DFT results

amorphous Al2O3 with 7.2 OH per nm², surface Al atom (bonded to 4 O, and to O of the adsorbate; 1.2 Å below the adsorbate-free surface's top heavy atom) beside adsorbed atomic O, coverage 0.90 per nm²; PBEsol ΔSCF on r²SCAN+rVV10 geometries (remark: one small patch, and a learned potential made the glass; the surface is metastable, as it has a lower form; at best metastable, as a reacted form is lower; a bond of the surface opens); core-level Al 2p3/2 binding-energy shift (relative to the substrate's own line) -0.09 eV
bare AlN(10-10), surface Al atom (bonded to 3 N, and to Ru of the adsorbate; 0.2 Å below the adsorbate-free surface's top heavy atom; one of 2 alike) beside intact adsorbed RuCp2, coverage 1.08 per nm²; PBEsol ΔSCF on r²SCAN+rVV10 geometries (remark: its lab check passed, but had no case like this; partly dissociated, with a bond stretched by over 18%); core-level Al 2p3/2 binding-energy shift (relative to the substrate's own line) 0.68 eV